Calculated properties

[r2SCAN+rVV10 shifted to the HSE06 gap] C6H6F4N2O3 [P2_1]: refractive index at 589 nm at 20° to the c axis = 1.44, real part of the refractive index for E ∥ b at 589 nm = 1.72, n(589 nm) at 32° from the a axis = 1.73